When Ca3Rh8B6 [#69] (relaxed using the r2SCAN functional, a the shortest axis and c the longest) is calculated with PBEsol, the ballistic-limit conductance per cross-sectional area, current crossing the (111) plane is 0.361 ×10¹⁵ S/m². When Y4C5 [#55] (structure optimized with r2SCAN, axes chosen so that b > a > c) is calculated with PBEsol, the ballistic-limit conductance per cross-sectional area, current crossing the (111) plane is 0.391 ×10¹⁵ S/m². We ran HSE06 on KHg2-type SrAl2 (r²SCAN geometry, a < c < b setting) and found that its ballistic-limit conductance per cross-sectional area, current crossing the (001) plane is 0.0964 ×10¹⁵ S/m², its ballistic-limit conductance per cross-sectional area, current crossing the (100) plane is 0.161 ×10¹⁵ S/m², its ballistic-limit conductance per cross-sectional area, current crossing the (010) plane is 0.0905 ×10¹⁵ S/m², its ballistic-limit conductance per cross-sectional area, current crossing the (110) plane is 0.149 ×10¹⁵ S/m², its ballistic-limit conductance per cross-sectional area, current crossing the (101) plane is 0.150 ×10¹⁵ S/m² and its ballistic-limit conductance per cross-sectional area, current crossing the (011) plane is 0.0986 ×10¹⁵ S/m². When ScAu4 [I4/m] (r2SCAN structure) is calculated with r²SCAN, the ballistic-limit conductance per cross-sectional area, current crossing the (001) plane is 0.420 ×10¹⁵ S/m², the ballistic-limit conductance per cross-sectional area, current crossing the (100) plane is 0.437 ×10¹⁵ S/m², the ballistic-limit conductance per cross-sectional area, current crossing the (110) plane is 0.446 ×10¹⁵ S/m², the ballistic-limit conductance per cross-sectional area, current crossing the (101) plane is 0.449 ×10¹⁵ S/m² and the ballistic-limit conductance per cross-sectional area, current crossing the (111) plane is 0.458 ×10¹⁵ S/m². We ran PBEsol on CsC8 [P6/mmm] (r2SCAN structure) and found that its ballistic-limit conductance per cross-sectional area, current crossing the (0001) plane is 0.0792 ×10¹⁵ S/m², its ballistic-limit conductance per cross-sectional area, current crossing the (10-10) plane is 0.414 ×10¹⁵ S/m², its ballistic-limit conductance per cross-sectional area, current crossing the (11-20) plane is 0.429 ×10¹⁵ S/m² and its ballistic-limit conductance per cross-sectional area, current crossing the (10-11) plane is 0.343 ×10¹⁵ S/m². When LuCuSb2 [#129] (r2SCAN-relaxed structure) is calculated with LAK, the ballistic-limit conductance per cross-sectional area, current crossing the (001) plane is 0.225 ×10¹⁵ S/m², the ballistic-limit conductance per cross-sectional area, current crossing the (100) plane is 0.502 ×10¹⁵ S/m², the ballistic-limit conductance per cross-sectional area, current crossing the (110) plane is 0.443 ×10¹⁵ S/m², the ballistic-limit conductance per cross-sectional area, current crossing the (101) plane is 0.472 ×10¹⁵ S/m² and the ballistic-limit conductance per cross-sectional area, current crossing the (111) plane is 0.430 ×10¹⁵ S/m². We ran LAK on Pt3O4 [#223] (r2SCAN-relaxed structure) and found that its ballistic-limit conductance per cross-sectional area, current crossing the (001) plane is 0.393 ×10¹⁵ S/m², its ballistic-limit conductance per cross-sectional area, current crossing the (110) plane is 0.447 ×10¹⁵ S/m² and its ballistic-limit conductance per cross-sectional area, current crossing the (111) plane is 0.485 ×10¹⁵ S/m². We ran r²SCAN on ZrCd [P4/nmm] (r2SCAN structure) and found that its ballistic-limit conductance per cross-sectional area, current crossing the (001) plane is 0.364 ×10¹⁵ S/m², its ballistic-limit conductance per cross-sectional area, current crossing the (100) plane is 0.595 ×10¹⁵ S/m², its ballistic-limit conductance per cross-sectional area, current crossing the (110) plane is 0.632 ×10¹⁵ S/m², its ballistic-limit conductance per cross-sectional area, current crossing the (101) plane is 0.586 ×10¹⁵ S/m² and its ballistic-limit conductance per cross-sectional area, current crossing the (111) plane is 0.629 ×10¹⁵ S/m². We ran r²SCAN+SOC on Heusler MgNi2In [Fm-3m] (remark: not checked against measurements) and found that its ballistic-limit conductance per cross-sectional area, current crossing the (001) plane is 0.952 ×10¹⁵ S/m², its ballistic-limit conductance per cross-sectional area, current crossing the (110) plane is 0.976 ×10¹⁵ S/m², its ballistic-limit conductance per cross-sectional area, current crossing the (111) plane is 1.02 ×10¹⁵ S/m² and its ⟨G/A⟩ in the ballistic limit, averaged over all plane normals is 0.981 ×10¹⁵ S/m². We ran RPBE on TaMoN [#129] (remark: not checked against measurements; the lattice has imaginary phonons at 295 K in one or more functionals) and found that its ballistic-limit conductance per cross-sectional area, current crossing the (001) plane is 0.215 ×10¹⁵ S/m², its ballistic-limit conductance per cross-sectional area, current crossing the (100) plane is 0.735 ×10¹⁵ S/m², its ballistic-limit conductance per cross-sectional area, current crossing the (110) plane is 0.643 ×10¹⁵ S/m², its ballistic-limit conductance per cross-sectional area, current crossing the (101) plane is 0.686 ×10¹⁵ S/m², its ballistic-limit conductance per cross-sectional area, current crossing the (111) plane is 0.625 ×10¹⁵ S/m² and its ⟨G/A⟩ in the ballistic limit, averaged over all plane normals is 0.565 ×10¹⁵ S/m². We ran LAK on HfRhGe [#62] (DFT-r2SCAN optimised structure, b0 < a0 < c0) and found that its ballistic-limit conductance per cross-sectional area, current crossing the (001) plane is 0.481 ×10¹⁵ S/m², its ballistic-limit conductance per cross-sectional area, current crossing the (100) plane is 0.379 ×10¹⁵ S/m², its ballistic-limit conductance per cross-sectional area, current crossing the (010) plane is 0.463 ×10¹⁵ S/m², its ballistic-limit conductance per cross-sectional area, current crossing the (110) plane is 0.445 ×10¹⁵ S/m², its ballistic-limit conductance per cross-sectional area, current crossing the (101) plane is 0.443 ×10¹⁵ S/m² and its ballistic-limit conductance per cross-sectional area, current crossing the (011) plane is 0.480 ×10¹⁵ S/m². We ran PBEsol on Pd15P2 [R-3] (r2SCAN structure) and found that its ballistic-limit conductance per cross-sectional area, current crossing the (0001) plane is 0.349 ×10¹⁵ S/m², its ballistic-limit conductance per cross-sectional area, current crossing the (10-10) plane is 0.353 ×10¹⁵ S/m², its ballistic-limit conductance per cross-sectional area, current crossing the (11-20) plane is 0.352 ×10¹⁵ S/m² and its ballistic-limit conductance per cross-sectional area, current crossing the (10-11) plane is 0.351 ×10¹⁵ S/m².